Formula	Symmetry	lab value	Functional	Result
TlRhF5	C2/c	-	r2SCAN shifted to the HSE06 gap	n(0) 2.01; electronic part of the relative permittivity (ε_el) 4.04; refractive index at 589 nm 2.08; optical birefringence (λ → ∞) 0.125; 589 nm birefringence 0.103; threshold energy for direct absorption of 1 per micrometer 1.75 eV
(C4H8N10)Cl2·2H2O	P-1	-	r2SCAN+rVV10 shifted to the HSE06 gap	n(0) 1.76; electronic part of the relative permittivity (ε_el) 3.09; refractive index at 589 nm 1.82; optical birefringence (λ → ∞) 0.436; 589 nm birefringence 0.537; V-number 14
Fr2S3	Cmc21	-	r2SCAN+rVV10 shifted to the HSE06 gap	n(0) 2.00; electronic part of the relative permittivity (ε_el) 4.01; refractive index at 589 nm 2.09; optical birefringence (λ → ∞) 0.242; 589 nm birefringence 0.284; threshold energy for direct absorption of 1 per micrometer 2.59 eV
Tl2C2O4	P21/c	-	r2SCAN shifted to the HSE06 gap	n(0) 1.97; electronic part of the relative permittivity (ε_el) 3.90; refractive index at 589 nm 2.04; optical birefringence (λ → ∞) 0.241; 589 nm birefringence 0.270; V-number 22
β-boracite (Mg3B7O13Cl)	-	refractive index 1.6714 (β-boracite, cubic, at 589 nm, high-temperature phase, above 265 C)	r2SCAN shifted to the HSE06 gap	n(0) 1.65; electronic part of the relative permittivity (ε_el) 2.73; refractive index at 589 nm 1.66; V-number 88; threshold energy for direct absorption of 1 per micrometer 8.30 eV; computed excess of the optical onset over the energy gap 0.33 eV
rubidium beryllium manganese chloride (RbBe2MnCl8)	P-1	-	r2SCAN+U+rVV10 shifted to the HSE06 gap	n(0) 2.15; electronic part of the relative permittivity (ε_el) 4.62; refractive index at 589 nm 1.63; optical birefringence (λ → ∞) 0.518; 589 nm birefringence 0.217; threshold energy for direct absorption of 1 per micrometer 1.21 eV
KBiGeS3	P21/m	-	r2SCAN shifted to the HSE06 gap with spin–orbit coupling	n(0) 2.95; electronic part of the relative permittivity (ε_el) 8.68; refractive index at 589 nm 3.64; optical birefringence (λ → ∞) 0.689; 589 nm birefringence 1.551; threshold energy for direct absorption of 1 per micrometer 1.50 eV
cesium bismuth plutonium oxide (Cs2BiPuO6)	Fm-3m	-	r2SCAN shifted to the HSE06 gap	n(0) 2.57; electronic part of the relative permittivity (ε_el) 6.61; refractive index at 589 nm 2.91; threshold energy for direct absorption of 1 per micrometer 2.54 eV; computed excess of the optical onset over the energy gap 0.23 eV; threshold energy for direct absorption of 10 per micrometer 2.84 eV
Rb2TiSi6O15	Cc	-	r2SCAN shifted to the HSE06 gap	n(0) 1.60; electronic part of the relative permittivity (ε_el) 2.56; refractive index at 589 nm 1.62; optical birefringence (λ → ∞) 0.013; 589 nm birefringence 0.015; V-number 50
Nb3TeBr3Cl4	P3m1	-	r2SCAN+rVV10 shifted to the HSE06 gap	n(0) 2.58; electronic part of the relative permittivity (ε_el) 6.66; refractive index at 589 nm 2.49; optical birefringence (λ → ∞) 0.325; 589 nm birefringence 0.250; threshold energy for direct absorption of 1 per micrometer 1.59 eV
rubidium phosphide (RbP5)	Pmc21	-	r2SCAN+rVV10 shifted to the HSE06 gap	n(0) 2.68; electronic part of the relative permittivity (ε_el) 7.17; refractive index at 589 nm 3.12; optical birefringence (λ → ∞) 0.315; 589 nm birefringence 0.807; threshold energy for direct absorption of 1 per micrometer 2.08 eV
C3H11Br3InNSi	P21/c	-	r2SCAN+rVV10 shifted to the HSE06 gap	n(0) 1.70; electronic part of the relative permittivity (ε_el) 2.89; refractive index at 589 nm 1.73; optical birefringence (λ → ∞) 0.046; 589 nm birefringence 0.051; V-number 34